Within r2SCAN, LaAu2Sn (space group P63/mmc) is found to have a modulus of rigidity of 24.6 GPa and an elastic modulus of 67 GPa. ClGa (space group No. 63) was studied in r²SCAN+rVV10, where its density equals 3.69 g/cm^3, its energy above the lowest-energy combination of other phases equals 157 meV atom⁻¹ and its energy of cohesion equals 2.96 eV atom⁻¹. Within r²SCAN+rVV10, CoRuP (space group Pnma) is found to have a magnetic moment of 0.66 μB per atom. LaRu2Si2 (space group No. 139) was studied in r2SCAN, where its modulus of rigidity equals 79 GPa and its elastic modulus equals 197 GPa. NaAcS2 (space group P63/mmc) was studied in HSEsol, where its mean atomic volume equals 27.5 Å3/atom. LiFe(AsO4)(OH) (space group P-1) was studied in r²SCAN+U+rVV10, where its density equals 3.93 g/cm^3 and its energy above the lowest-energy combination of other phases equals -15 meV atom⁻¹. Within r2SCAN, SnF4 (space group I41md) is found to have a magnetic moment of 0.00 μB per atom. Within r²SCAN+rVV10, LiVF3 (space group P-31c) is found to have a heat of formation of -3.07 eV atom⁻¹. Within PBEsol+U+V (U and V by linear response), CoFe4MgO8 (space group No. 216) (element: Fe) is found to have a largest atomic magnetic moment from PBEsol+U+V of 3.96 μ_B. AlB2C2Li3 (space group No. 156) was studied in r2SCAN, where its heat of formation equals -0.34 eV atom⁻¹. AlKSi (space group No. 194) was studied in LAK, where its magnetic moment equals 0.00 μB per atom. Within r²SCAN+U, K2WTcO6 (space group Fm-3m) is found to have a magnetisation μ_0M of 0.00 T. Cl2F4FeMn (space group No. 113) was studied in r²SCAN+U, where its density equals 3.52 g/cm^3. K3P5Ru4 (space group No. 63) was studied in r²SCAN+rVV10, where its heat of formation equals -0.59 eV atom⁻¹. Si2ON2 (space group Cmc21) was studied in DD-r²SCANH, where its calculated band gap E_g equals 8.13 eV. CNNa (space group No. 44) was studied in r²SCAN+rVV10, where its density equals 1.75 g/cm^3, its energy above the lowest-energy combination of other phases equals 210 meV atom⁻¹ and its energy of cohesion equals 4.84 eV atom⁻¹. Experiment gives CNNa (Fm-3m) a density of 1.596 g/cm³.